DFT results

## a bilayer of GaSe-type Ga2SSe (S-Ga-Ga-Se from the bottom) on H-MoTe2 midway between AbA BaaB and AbA CbbC stacking, sites lettered from the bottom, anions in capitals, strained to a common lattice
DFT (LDA) results
remark: not checked against measurements
energy relative to AbA BaaB stacking: 23.52 meV per unit cell
interlayer spacing between the facing atomic planes: 3.346 Å
electrostatic potential step (vacuum above minus below): 216.6 mV